DFT results

[LDA] Ge3Si (space group P3m1), (11-20) surface, 5.9 Å film, hydrogen-capped: electron affinity = 2.79 eV